Crystal, Symmetry, Case, Functional, Remark, Energy relative to the I4/mmm phase [meV/atom]
H, P63/mmc, -, PET-MAD-S 1.6+D3(BJ) (machine-learned potential), -, 2.99
Nb2O5, Pmmn, -, DFT-r2SCAN, -, -154.9
NaAgO, I4/mmm, starting from the I-4m2 structure, WC, -, 0.00
fluorite-type SiO2, -, -, SevenNet-l3i5 (machine-learned potential), -, 1257
CuO, P4/nmm, -, DFT-r2SCAN, doubtful: it includes the strain energy of another functional's geometry, 45.63
HgBr, P63mc, -, r²SCAN+D3(BJ), -, 398.6
Ta2O5, Pbam, -, MACE-MPA-0+D3(BJ) (machine-learned potential), doubtful: it relaxed to a cell whose proportions differ from the given one's by over 8%, -65.61